DFT results

crystal  space group  functional  result
CuAuIn4  P4/mmm  PET-OMat-S (machine-learned potential)  elastic constant C44 23.65 GPa; Poisson's ratio (Hill) 0.315; polycrystalline longitudinal sound velocity 3.119 km/s; speed of sound (shear waves, polycrystal) 1.622 km/s; Debye temperature derived from elastic moduli 189.3 K
In3AlSe6  R3  MACE-MPA-0 (machine-learned potential)  V/N 24.9 Å³ per atom